- SrBON (space group P21/c, No. 14): DFT (r2SCAN) vibrational free energy (50 K) 96 meV/atom, vibrational free energy (100 K) 94 meV/atom, vibrational free energy (200 K) 86 meV/atom, vibrational free energy (298 K) 71 meV/atom, vibrational free energy (600 K) -5 meV/atom, vibrational free energy (1000 K) -156 meV/atom
- BaSb2B4O12 (space group C2/c, No. 15): DFT (r2SCAN) vibrational free energy (50 K) 102 meV/atom, vibrational free energy (100 K) 101 meV/atom, vibrational free energy (200 K) 93 meV/atom, vibrational free energy (298 K) 80 meV/atom, vibrational free energy (600 K) 10 meV/atom, vibrational free energy (1000 K) -132 meV/atom